Simulation summary

hybrid DFT (HSE06) run on AlN, Pt_Al, charge +2, spin 1/2, about Cs symmetry, nucleus: Pt with 4 N at 1.97 to 2.03 Å, part of the defect and with the most spin (remark: transition-metal guests' couplings missed their lab check; much of the isotropic part may be the PAW potential's error; the orbital term is left out, and may be large) finished: principal ¹⁹⁵Pt hyperfine value (smallest in size) = -274 MHz, principal ¹⁹⁵Pt hyperfine value (middle in size) = -881 MHz, principal ¹⁹⁵Pt hyperfine value (largest in size) = -1394 MHz, core-polarization part of the isotropic ¹⁹⁵Pt hyperfine coupling = -687 MHz
hybrid DFT (HSE06) run on α-Al2O3, Pt_Al, charge -1, spin 1, about C3 symmetry, nucleus: Pt with 6 O at 2.09 to 2.22 Å, part of the defect and with the most spin (remark: transition-metal guests' couplings missed their lab check; much of the isotropic part may be the PAW potential's error; the orbital term is left out, and may be large) finished: principal ¹⁹⁵Pt hyperfine value (smallest in size) = -1402 MHz, principal ¹⁹⁵Pt hyperfine value (middle in size) = -1402 MHz, principal ¹⁹⁵Pt hyperfine value (largest in size) = -1477 MHz, core-polarization part of the isotropic ¹⁹⁵Pt hyperfine coupling = -1417 MHz
hybrid DFT (HSE06) run on diamond cubic Si (Fd-3m), Pt on Si's site next to S on Si's site, charge 0, spin 1, about C3v symmetry, nucleus: Pt with 3 Si at 2.32 to 2.33 Å and 1 S at 2.42 Å, part of the defect and with the most spin (remark: transition-metal guests' couplings missed their lab check; the ground state is unsure; sensitive to the k-mesh; much of the isotropic part may be the PAW potential's error; rough, as it's sensitive to the k-mesh; the orbital term is left out, and may be large) finished: principal ¹⁹⁵Pt hyperfine value (smallest in size) = -167 MHz, principal ¹⁹⁵Pt hyperfine value (middle in size) = -167 MHz, principal ¹⁹⁵Pt hyperfine value (largest in size) = -596 MHz, core-polarization part of the isotropic ¹⁹⁵Pt hyperfine coupling = -128 MHz